HSE06 (partly with r2SCAN force constants) + T-matrix and Boltzmann transport predicts that N$_\text{i}$ in zinc-blende SiC (charge +1, 2 unpaired electrons, no free-carrier scattering, 1e20 defects/cm³) (remark: the same calculation in r2SCAN missed its lab check on dopants that give free carriers; the defect's scattering is probably a little low; leaves out scattering by the defect's spin or reorientation; may not be converged in the phonon mesh; from a small supercell, whose images affect the defect strongly) has a phonon thermal conductivity at room temperature including only the defect's force-constant perturbation and not its mass of 294 W m⁻¹ K⁻¹.

r2SCAN + T-matrix and Boltzmann transport gives Fe$_\text{i}$ in beta-Ga$_{2}$O$_{3}$ (charge +3, 5 unpaired electrons, no free-carrier scattering, 1e20 defects/cm³, averaged over directions) (remark: this method missed its lab check on dopants that give free carriers; the defect's scattering is probably a little low; leaves out scattering by the defect's spin or reorientation) a phonon thermal conductivity at room temperature including only the defect's force-constant perturbation and not its mass of 12.2 W m⁻¹ K⁻¹.

r2SCAN + T-matrix and Boltzmann transport gives Mn$_\text{In}$ in ZnInGaO$_{4}$ (space group #160) (ordered model, charge +1, 3 unpaired electrons, no free-carrier scattering, 1e20 defects/cm³, averaged over directions) (remark: this method missed its lab check on dopants that give free carriers; leaves out scattering by the defect's spin or reorientation; the change in the bonds probably reaches beyond the atoms calculated; the real, disordered material conducts heat much less well) a κ$_{lat}$ at room temperature with the defects modeled as pure mass disorder of 23.0 W m⁻¹ K⁻¹.